Simulation summary

compound, system, theory, remark, "relative free energy of the product complex (PC) at 25 °C, with the sum of the isolated reactants set to zero [kJ mol⁻¹]"
F⁻-induced Si–N bond scission in the SiCN model cluster Si(NH2)3-NHSi(CH3)3 in water, "plus 3 explicit H2O, etchant conc. 1 M, proceeding associatively", ωB97M-V/SMD//B3LYP-D4, this method missed its lab check, 14.7
rupture of the Ti–N bond of Ti(OH)3-NH2 (a molecular model of the oxidised surface of titanium nitride) by the HF2⁻ anion in water, "3 extra explicit H2O, [etchant] = 1 M, incoming ligand coordinates to the metal first", ωB97M-V/C-PCM//B3LYP-D4, this method missed its lab check; includes the metal's uptake of water; the metal may hold too few waters, -51.7
the aqueous cleavage of the Ga-As bond of Ga(OH)2(H2O)-AsH2 (a cluster model of GaAs) by HF, "3 further explicit waters, etchant at 1 mol/L, a path on which the metal first binds the new group", LC-ωPBE-D3(BJ)/SMD//B3LYP-D4, this method missed its lab check; includes the metal's uptake of water; the metal may hold too few waters, -15.2
the aqueous cleavage of the Si-N bond of Si(NH2)2F-NHSiH3 (a cluster model of silicon nitride) by acid hydrolysis with H3O⁺, "6 further explicit waters, etchant at 1 mol/L, associative path", LC-ωPBE-D3(BJ)/SMD//B3LYP-D4, this method missed its lab check, -100.5
aqueous cleavage of the Si-Si bond of SiH2-SiH2 in the ring SiH2(SiH2)3 (a cluster model of amorphous silicon) by HF, "plus 3 explicit H2O, etchant conc. 1 M, proceeding associatively", PBE0-D3(BJ)/SMD//B3LYP-D4, this method missed its lab check, -73.1
the aqueous cleavage of the Si-Si bond of Si(SiH3)2(OH)-SiH3 (a cluster model of silicon) by F⁻, "no further explicit waters, etchant at 1 mol/L, associative path", r2SCAN-D4/SMD//B3LYP-D4, "this method missed its lab check; with so few waters the separated reactants lie too high, so the etchant seems too reactive", -112.3
Si-N bond-breaking reaction in wet etching of silicon nitride by aqueous F⁻ (cluster model Si(NH2)3-NHSi(NH2)3), "plus 3 explicit H2O, etchant conc. 1 M, proceeding associatively", ωB97M-V/SMD//B3LYP-D4, this method missed its lab check, 48.5
H3O⁺-mediated Si–N hydrolysis in the SiN_x cluster model Si(NH2)3-NH2 in aqueous acid, "plus 3 explicit H2O, etchant conc. 1 M, proceeding associatively", ωB97M-V/C-PCM//B3LYP-D4, this method missed its lab check, -137.0
reaction of the SiGe model cluster Si(GeH3)(OH)2-GeH3 with OH⁻ and N(CH3)4⁺ in water that breaks the Si–Ge bond, associative route in 1 M pre-associated etchant with 3 extra explicit solvent waters, ωB97M-V/C-PCM//B3LYP-D4, this method missed its lab check, -116.4
breaking of the Si-N bond by OH⁻(aq) in SiN_x modeled as the cluster Si(OH)3-NH2, "1 further explicit water, etchant at 1 mol/L, associative path", ωB97M-V/SMD//B3LYP-D4, "this method missed its lab check; with so few waters the separated reactants lie too high, so the etchant seems too reactive", -64.4
cleavage of the Ge–O bond by HCl in water for the Ge(OH)2F-OGe(OH)3 cluster model of GeO2, associative route in 1 M pre-associated etchant with 3 extra explicit solvent waters, PBE0-D3(BJ)/SMD//B3LYP-D4, this method missed its lab check, 6.1
the aqueous cleavage of the Si-N bond of Si(NH2)(OH)2-NH2 (a cluster model of silicon nitride) by acid hydrolysis with H3O⁺, "3 further explicit waters, etchant at 1 mol/L, associative path", ωB97M-V/SMD//B3LYP-D4, this method missed its lab check, -93.6
Si-Si scission by OH⁻(aq) (Si model cluster: Si(SiH3)2(OH)-SiH3), "1 further explicit water, etchant at 1 mol/L, associative path", ωB97M-V/C-PCM//B3LYP-D4, "this method missed its lab check; with so few waters the separated reactants lie too high, so the etchant seems too reactive", -121.2
cleavage of the Ga–As bond by H3PO4 in water for the Ga(OH)2(H2O)-AsH2 cluster model of GaAs, "6 extra explicit H2O, [etchant] = 1 M, incoming ligand coordinates to the metal first", LC-ωPBE-D3(BJ)/SMD//B3LYP-D4, this method missed its lab check; a structure keeps a stray imaginary mode; includes the metal's uptake of water; the metal may hold too few waters, -35.4
"silicon nitride wet-etch step in which water, aided by H3PO4, cleaves the Si-N bond of the model cluster Si(NHSiH3)2(NH2)-NHSiH3 in aqueous solution", "plus 3 explicit H2O, etchant conc. 1 M, proceeding associatively", LC-ωPBE-D3(BJ)/SMD//B3LYP-D4, this method missed its lab check, -38.5
hydrolysis of the Si–Ge bond in the SiGe cluster model Si(GeH3)2(OH)-GeH3 by H2O in aqueous solution, "associative route in pure H₂O, 3 explicit waters in addition to the reactants", PBE0-D3(BJ)/SMD//B3LYP-D4, this method missed its lab check, -44.1
the aqueous cleavage of the Zr-N bond of Zr(OH)3-NH2 (a cluster model of the oxidised surface of a nitride of Zr) by HF2⁻, "3 further explicit waters, etchant at 1 mol/L, a path on which the metal first binds the new group", PBE0-D3(BJ)/SMD//B3LYP-D4, this method missed its lab check; includes the metal's uptake of water; the metal may hold too few waters, -128.3
F⁻-induced Si–Ge bond scission in the SiGe model cluster SiH(GeH3)F-GeH3 in water, "plus 3 explicit H2O, etchant conc. 1 M, proceeding associatively", ωB97M-V/SMD//B3LYP-D4, this method missed its lab check, -84.4
cleavage of the Si–N bond of the silicon nitride cluster model Si(NH2)(OH)2-N(SiH3)2 by H3PO4 in aqueous solution, "plus 3 explicit H2O, etchant conc. 1 M, proceeding associatively", r2SCAN-D4/SMD//B3LYP-D4, this method missed its lab check, -31.4
the aqueous cleavage of the B-O bond of B(OH)2-OSi(OH)3 (a cluster model of borosilicate glass) by H2SO4, "3 further explicit waters, etchant at 1 mol/L, its parts already together, associative path", ωB97M-V/SMD//B3LYP-D4, this method missed its lab check, 37.7
the aqueous cleavage of the Si-N bond of Si(OH)2F-NHSiH3 (a cluster model of silicon nitride) by acid hydrolysis with H3O⁺, "3 further explicit waters, etchant at 1 mol/L, associative path", PBE0-D3(BJ)/SMD//B3LYP-D4, this method missed its lab check, -33.1
the aqueous cleavage of the Ge-O bond of GeCl(OH)2-OGeH3 (a cluster model of GeO2) by water, "3 further explicit waters, in pure water, associative path", ωB97M-V/C-PCM//B3LYP-D4, this method missed its lab check, 20.9
"aqueous reaction Al(OH)2(H2O)-OSi(OH)3 + NH3 (Al–O cleavage, Al silicate cluster model)", "3 extra explicit H2O, [etchant] = 1 M, incoming ligand coordinates to the metal first", PBE0-D3(BJ)/SMD//B3LYP-D4, "this method missed its lab check; includes the metal's uptake of water; the metal may hold too few waters; forms with a further bridge, which can be much lower, were left out", -4.6
the aqueous cleavage of the B-O bond of B(OH)2-OSi(OH)3 (a cluster model of borosilicate glass) by HF2⁻, "3 further explicit waters, etchant at 1 mol/L, associative path", r2SCAN-D4/SMD//B3LYP-D4, this method missed its lab check, -0.5